[DFT-PBEsol] Sr₆HfO₈ (space group Fm3̄m): longitudinal speed of sound in a polycrystal = 5.659 km/s, transverse speed of sound in a polycrystal = 3.311 km/s, elastic Debye temperature = 424.6 K
[r²SCAN+SOC] CuIn (space group I4/m), (100) surface, 9.4 Å film (remark: doubtful: it includes the strain energy of another functional's geometry): surface energy = 0.92 J/m2
[MACE-MPA-0 (machine-learned potential)] Pd6In2SnSb (space group Pmm2): formation energy = -0.43 eV/atom
[DFT-PBEsol] Ca₄Ag₂Ga (space group R3̄m) (remark: without LO-TO splitting): highest zone-center phonon frequency = 197 cm-1